* Cu₃In₃Sb₂ in Pmm2, no. 25: GGA-PBE enthalpy of formation 0.10 eV atom⁻¹